Computed values

Mo$_6$VNb [No. 123]
functional: vdW-DF-cx
electronic DOS in a window of about ±0.4 eV centered on the Fermi energy: 0.561 states/eV per atom

Ru$_3$NbTi$_2$ [No. 123], (101) surface, 8.7 Å thin film
functional: r²SCAN+SOC
remark: doubtful: it includes the strain energy of another functional's geometry
surface energy γ: 2.86 J m⁻²